First-principles data

formula  space group  system  theory  typical Ni–Ni NN distance [Å]  typical interatomic distance from nickel to the closest silicon atom [Å]  typical Si–Si NN distance [Å]
cubic NiSi₂  Fm3̄m  antisite disorder, long-range order parameter S = 0.74, with 1 fully ordered and 0 fully disordered  GGA-PBEsol  2.53  2.28  2.51